According to r2SCAN meta-GGA, Br_i migration in trinickel aluminide (space group Pm-3m, cubic) (on the way Br takes a site of Ni and pushes that atom out) (remark: not checked against measurements; run without spin, though r2SCAN would give the crystal moments; the small cell strains the interstitial, raising its energy; the small cell strains the saddle, raising its energy) has a migration energy for three-dimensional diffusion excluding zero-point energy of 0.76 eV and a migration energy for three-dimensional diffusion including zero-point energy of 0.75 eV.